Calculated properties

When one Rh atom on free-standing pristine monolayer 1H-NbS2 (where it lands, in a periodic sheet of 48 atoms) is calculated with rev-vdW-DF2, the WF, atom side is 5.91 eV. When the 180° domain boundary on (11-20) in wurtzite GaP ({11-20} inversion domain boundary, biaxially strained by +3% in the plane normal to [0001]) is calculated with LDA on r²SCAN+rVV10 geometries (remark: not checked against measurements), the wall energy is 237.2 mJ/m² and the barrier to domain-wall propagation by one step, whole wall moving together is 256.1 mJ/m². We ran r²SCAN+rVV10 on polar orthorhombic (Pca21) Hf0.5Zr0.5O2 with Sc on 12.5% of the cation sites and compensating vacancies on 3.12% of the O sites (stress-free, one quasi-random Hf14Zr14Sc4O62 cell) and found that its Bader charge of Sc (average) is 2.12 e, its Bader charge of Hf (average) is 2.73 e, its Bader charge of Zr (average) is 2.68 e and its Bader charge of O (average) is -1.36 e. When Ar bound to the Al vacancy in nickel monoaluminide (NiAl) (Pm-3m, No. 221) (Ar with 8 Ni and 6 Al neighbors) is calculated with r2SCAN (remark: rough, from a coarse k-mesh), the Ω_rel is 11.5 Å3. We ran HISS on O vacancy in the vicinity of the a-In3GaZn2O8/a-Al2O3 interface (a-Al2O3 side, 3.2 Å from interface 1, site with 3 Al nearest neighbors) (remark: one site in one model; not converged with the cell's size; a lower structure may be missing; the same calculation in HSE06 missed its lab check) and found that its effective correlation energy U_eff at charge state +1 is -1.75 eV. We ran ωB97M-V//ωB97X-D3(BJ) on the gas-phase ion-pair dissociation e⁻ + SiHFBr2 → SiFBr2⁺ + H⁻ + e⁻ (remark: not checked against measurements) and found that its thermochemical reaction threshold ΔE(0 K) is 10.98 eV. We ran r²SCAN ΔSCF on HSE06 geometries on a Si atom (bonded to 3 Si at 2.36 to 2.38 Å and 1 Ge at 2.38 Å; 2.6 Å from the defect's centre; 3.2 Å into the Si0.75Ge0.25 from the interface) at interstitial H (charge -1; 3.4 Å into the Si0.75Ge0.25 from the interface) in a stack of SiO2 on (001)-oriented Si0.75Ge0.25 strained to match the silicon lattice (remark: atoms' shifts narrowly missed their lab check; one small model of the interface; the alloy is an ordered stand-in; the frozen core made Si's shifts 12% too large in test molecules) and found that its Si 2p BE shift (reference: mean line position inside defect-free Si0.75Ge0.25) is -0.37 eV. When a free pair of neutral iron and rhodium atoms (lowest-energy state found, μ > 0 for Rh(δ+) polarity) is calculated with scalar-relativistic r²SCAN, the μ(R = 0.6 Å) is -0.37 D, the μ(R = 0.7 Å) is -0.14 D, the μ(R = 0.8 Å) is -0.20 D, the μ(R = 0.9 Å) is -0.15 D, the μ(R = 1 Å) is -0.54 D and the μ(R = 1.1 Å) is -0.25 D.